Computed values

Rb₂FeGeF₆ (Immm); r2SCAN+U; nearest neighbours (Fe–F) 2.06 Å; nearest neighbours (Ge–F) 2.21 Å; nearest neighbours (Rb–F) 3.01 Å
PtTiS₄ (C2/m); r2SCAN+rVV10; nearest neighbours (Pt–S) 2.39 Å; nearest neighbours (Ti–S) 2.43 Å